{"formula": "Ti2Rh4SiGe", "sg": "Cmmm", "xc": "DFT (r2SCAN)", "remark": "doubtful: the cell and its end members may not have kept one structure", "energy of mixing from TiRh2Si and TiRh2Ge in the I4/mmm structure [meV/atom]": 1.708}